First-principles data

Ru adatom on Ru(0001) at a B step with a triangular microfacet and Ni at every third edge site
functional: r2SCAN+rVV10
remark: this method missed its lab check on barriers; the program warned about an electronic state; functionals disagree on its spin; the slab's magnetism may be an artefact; the added element's arrangement is assumed
hopping barrier on the upper terrace: 0.592 eV
hopping barrier along the step's foot: 0.617 eV
barrier for descending the step by a hop, from its upper edge: 0.659 eV
Ehrlich-Schwoebel barrier by a hop (descent saddle less terrace saddle): 0.286 eV
barrier for descending the step by exchange, from its upper edge: 0.288 eV
Ehrlich-Schwoebel barrier by exchange (descent saddle less terrace saddle): -0.085 eV

monoclinic ZrO2 [P21/c], Ir on Zr's site, charge -2, spin 1/2, about C1 symmetry, nucleus: Zr with 7 O at 2.06 to 2.29 Å and 1 Ir at 2.83 Å, 2.83 Å from the atom with the most spin
functional: DD-PBE0 on HSE06 geometries
remark: hardly checked against measurements for such a metal; this charge is never the stable one; the isotropic part lacks core polarization
axial ⁹¹Zr hyperfine coupling b (A∥ = a + 2b): 0.47 MHz

oxygen vacancy in amorphous indium–tin oxide (In:Sn atomic ratio 9:1)
functional: r2SCAN meta-GGA
remark: a learned potential made the glass; probably too shallow; leaves out levels buried in the valence band; some of its traps are shallow in r2SCAN, and may ionise in a larger cell
standard deviation over sites of the filled Kohn-Sham defect level (charge 0): 0.25 eV

amorphous In-Ga-Zn oxide (In:Ga:Zn = 3:2:1), In atom (neighbours O at 2.07, 2.17, 2.18 and 2.28 Å; H at 1.75 Å; nearest metal Ga at 3.22 Å; 1.75 Å from the defect) at interstitial H (charge -1; as H on metal; nearest metals In at 1.8 Å, Ga at 2.5 Å, Zn at 2.7 Å, In at 3.0 Å and Ga at 3.1 Å)
functional: LAK ΔSCF on r2SCAN geometries
remark: not checked against measurements; a learned potential made the glass; usually not the lowest form at this charge; without the cell's charged background, about 0.2 eV higher per unit of positive charge
core-level In 3d binding-energy shift (relative to its element's mean in the defect-free film): -0.25 eV

amorphous TaB$_2$ with one Ta atom replaced by Au, site-averaged
functional: r2SCAN meta-GGA
remark: not checked against measurements; a learned potential made the glass; some hops differ from the host atom's; only 2 sites gave a value; sites were chosen for an easy hop of the host's atom
binding energy to a neighbouring Ta vacancy (positive if they attract): 0.36 eV

shorted MIM capacitor with a wurtzite Al$_{0.67}$Sc$_{0.33}$N(0001) dielectric and Mo(110) electrodes, 8 cation planes thick, ordered alloy with zigzag chains of the rarer cation, bcc Mo strained to fit the film, single domain, with Si in place of all the outermost cations at its top interface, polarized toward the top interface
functional: r2SCAN+rVV10
remark: not checked against measurements
out-of-plane electric field in the film (negative if it opposes the polarization): 5.7 MV/cm

baddeleyite-type HfO$_2$, S$_\text{O}$–Zr$_\text{Hf}$ pair, charge -1, spin 1/2, on the O site with 3 Hf at a mean 2.08 Å, about C1 symmetry, nucleus: Hf with 7 O at 2.05 to 2.26 Å, 5.6 Å from the atom with the most spin
functional: HSE06 hybrid DFT
remark: hardly checked against measurements for such a metal; the isotropic part lacks core polarization
isotropic ¹⁷⁷Hf hyperfine coupling a: 6.50 MHz
axial ¹⁷⁷Hf hyperfine coupling b (A∥ = a + 2b): -0.16 MHz

diamond (C), O$_\text{C}$–O$_\text{C}$ pair, charge -1, spin 1/2, about Cs symmetry, nucleus: C with 4 C at 1.53 to 1.55 Å, 2.33 Å from the atom with the most spin, mean of 2 alike
functional: PBEsol on HSE06 geometries
isotropic ¹³C hyperfine coupling a: 32.0 MHz
axial ¹³C hyperfine coupling b (A∥ = a + 2b): 2.75 MHz
net spin on the atom (in its Voronoi cell): 0.026 electrons